First-principles data

Within r2SCAN meta-GGA, rhombohedral Ba12Au6N in R-3, no. 148 is found to have a states at the Fermi level per eV per atom of its element (Ba 5d) of 0.77, a states at the Fermi level per eV per atom of its element (Au 5d) of 0.026 and a states at the Fermi level per eV per atom of its element (N 2p) of 0.093.
monoclinic Mg3MnPd6 in P21/m, no. 11 was studied in r2SCAN meta-GGA, where its states at the Fermi level per eV per atom of its element (Mn 3d) equals 0.14 and its states at the Fermi level per eV per atom of its element (Pd 4d) equals 0.17.
cubic Mn2Fe21B6 in Fm-3m, no. 225 was studied in r2SCAN meta-GGA, where its states at the Fermi level per eV per atom of its element (Mn 3d) equals 0.50, its states at the Fermi level per eV per atom of its element (Fe 3d) equals 0.72 and its states at the Fermi level per eV per atom of its element (B 2p) equals 0.25.
orthorhombic Ta2NbW3Mo6 in Immm, no. 71 was studied in r2SCAN meta-GGA, where its states at the Fermi level per eV per atom of its element (Ta 5d) equals 0.24, its states at the Fermi level per eV per atom of its element (Nb 4d) equals 0.25, its states at the Fermi level per eV per atom of its element (W 5d) equals 0.33 and its states at the Fermi level per eV per atom of its element (Mo 4d) equals 0.48.
Within r2SCAN meta-GGA, monoclinic Ni7Pd3 in C2/m, no. 12 is found to have a states at the Fermi level per eV per atom of its element (Ni 3d) of 1.32 and a states at the Fermi level per eV per atom of its element (Pd 4d) of 0.46.
Within r2SCAN meta-GGA, tetragonal Ca2BN2 in I4/mmm, no. 139 is found to have a states at the Fermi level per eV per atom of its element (Ca 3d) of 0.41, a states at the Fermi level per eV per atom of its element (B 2p) of 0.10 and a states at the Fermi level per eV per atom of its element (N 2p) of 0.081.
Within r2SCAN meta-GGA, trigonal Tc2H in P-3m1, no. 164 is found to have a states at the Fermi level per eV per atom of its element (Tc 4d) of 0.72 and a states at the Fermi level per eV per atom of its element (H 1s) of 0.017.
tetragonal Pd5AuGe in P4/mmm, no. 123 was studied in r2SCAN meta-GGA, where its states at the Fermi level per eV per atom of its element (Pd 4d) equals 0.27, its states at the Fermi level per eV per atom of its element (Au 5d) equals 0.19, its states at the Fermi level per eV per atom of its element (Ge 4s) equals 0.085 and its states at the Fermi level per eV per atom of its element (Ge 4p) equals 0.30.
Within r2SCAN meta-GGA, monoclinic Ca2YNi4Ga2 in C2/m, no. 12 is found to have a states at the Fermi level per eV per atom of its element (Ca 3d) of 0.32, a states at the Fermi level per eV per atom of its element (Y 4d) of 0.65, a states at the Fermi level per eV per atom of its element (Ni 3d) of 0.54, a states at the Fermi level per eV per atom of its element (Ga 4s) of 0.041 and a states at the Fermi level per eV per atom of its element (Ga 4p) of 0.63.
Within r2SCAN meta-GGA, monoclinic Ni8PdPt6 in C2/m, no. 12 is found to have a states at the Fermi level per eV per atom of its element (Ni 3d) of 1.07, a states at the Fermi level per eV per atom of its element (Pd 4d) of 0.53 and a states at the Fermi level per eV per atom of its element (Pt 5d) of 0.53.
Ag2CuO2 in Immm was studied in r2SCAN+U, where its states at the Fermi level per eV per atom of its element (Ag 4d) equals 0.12, its states at the Fermi level per eV per atom of its element (Cu 3d) equals 0.037 and its states at the Fermi level per eV per atom of its element (O 2p) equals 0.14.
Ca2Ni3CuSb4 in P-4m2 was studied in r2SCAN meta-GGA, where its states at the Fermi level per eV per atom of its element (Ca 3d) equals 0.21, its states at the Fermi level per eV per atom of its element (Ni 3d) equals 0.54, its states at the Fermi level per eV per atom of its element (Cu 3d) equals 0.12, its states at the Fermi level per eV per atom of its element (Sb 5s) equals 0.045 and its states at the Fermi level per eV per atom of its element (Sb 5p) equals 0.37.
triclinic Ag7Zn3Al2 in P-1, no. 2 was studied in r2SCAN meta-GGA, where its states at the Fermi level per eV per atom of its element (Ag 4d) equals 0.040, its states at the Fermi level per eV per atom of its element (Zn 3d) equals 0.006 and its states at the Fermi level per eV per atom of its element (Al 3p) equals 0.41.
monoclinic Ba4SnTeBr2 in P2/m, no. 10 was studied in r2SCAN+rVV10, where its states at the Fermi level per eV per atom of its element (Ba 5d) equals 0.20, its states at the Fermi level per eV per atom of its element (Sn 5s) equals 0.00, its states at the Fermi level per eV per atom of its element (Sn 5p) equals 0.51, its states at the Fermi level per eV per atom of its element (Te 5s) equals 0.00, its states at the Fermi level per eV per atom of its element (Te 5p) equals 0.003 and its states at the Fermi level per eV per atom of its element (Br 4p) equals 0.006.
Within r2SCAN meta-GGA, orthorhombic Fe5Co in Cmmm, no. 65 is found to have a states at the Fermi level per eV per atom of its element (Fe 3d) of 0.52 and a states at the Fermi level per eV per atom of its element (Co 3d) of 0.21.
tetragonal Ta2RuPd in P4/mmm, no. 123 was studied in r2SCAN meta-GGA, where its states at the Fermi level per eV per atom of its element (Ta 5d) equals 0.88, its states at the Fermi level per eV per atom of its element (Ru 4d) equals 0.51 and its states at the Fermi level per eV per atom of its element (Pd 4d) equals 0.25.
Within r2SCAN meta-GGA, rhombohedral AgTi3S6 in R-3, no. 148 is found to have a states at the Fermi level per eV per atom of its element (Ag 4d) of 0.068, a states at the Fermi level per eV per atom of its element (Ti 3d) of 1.07 and a states at the Fermi level per eV per atom of its element (S 3p) of 0.11.
Within r2SCAN meta-GGA, cubic MgCo4In in F-43m, no. 216 is found to have a states at the Fermi level per eV per atom of its element (Co 3d) of 1.01, a states at the Fermi level per eV per atom of its element (In 5s) of 0.038 and a states at the Fermi level per eV per atom of its element (In 5p) of 0.52.
Ti6C2O3N in C2/m was studied in r2SCAN meta-GGA, where its states at the Fermi level per eV per atom of its element (Ti 3d) equals 0.79, its states at the Fermi level per eV per atom of its element (C 2p) equals 0.051, its states at the Fermi level per eV per atom of its element (O 2p) equals 0.083 and its states at the Fermi level per eV per atom of its element (N 2p) equals 0.038.
Within r2SCAN meta-GGA, orthorhombic Pt3Sb2 in Ibam, no. 72 is found to have a states at the Fermi level per eV per atom of its element (Pt 5d) of 0.19, a states at the Fermi level per eV per atom of its element (Sb 5s) of 0.043 and a states at the Fermi level per eV per atom of its element (Sb 5p) of 0.23.
Within r2SCAN meta-GGA, SrRhGa3 in I4mm is found to have a states at the Fermi level per eV per atom of its element (Sr 4d) of 0.45, a states at the Fermi level per eV per atom of its element (Rh 4d) of 0.66, a states at the Fermi level per eV per atom of its element (Ga 4s) of 0.051 and a states at the Fermi level per eV per atom of its element (Ga 4p) of 0.42.
tetragonal Ca2PtZn4Ga3 in P-4m2, no. 115 was studied in r2SCAN meta-GGA, where its states at the Fermi level per eV per atom of its element (Ca 3d) equals 0.51, its states at the Fermi level per eV per atom of its element (Pt 5d) equals 0.33, its states at the Fermi level per eV per atom of its element (Zn 3d) equals 0.015, its states at the Fermi level per eV per atom of its element (Ga 4s) equals 0.044 and its states at the Fermi level per eV per atom of its element (Ga 4p) equals 0.56.
rhombohedral ScNb3Fe8 in R3m, no. 160 was studied in r2SCAN meta-GGA, where its states at the Fermi level per eV per atom of its element (Sc 3d) equals 0.32, its states at the Fermi level per eV per atom of its element (Nb 4d) equals 1.32 and its states at the Fermi level per eV per atom of its element (Fe 3d) equals 0.52.
Within r2SCAN meta-GGA, tetragonal LaMgIn5 in P4/mmm, no. 123 is found to have a states at the Fermi level per eV per atom of its element (La 5d) of 0.37, a states at the Fermi level per eV per atom of its element (La 4f) of 0.13, a states at the Fermi level per eV per atom of its element (In 5s) of 0.087 and a states at the Fermi level per eV per atom of its element (In 5p) of 0.29.